DFT results

When YTiO$_3$ (No. 161) is calculated with optB88-vdW (remark: doubtful: it includes the strain energy of another functional's geometry), the ΔE$_{mix}$ vs. R-3c Y$_2$O$_3$ and R-3c Ti$_2$O$_3$ is 23.99 meV atom⁻¹.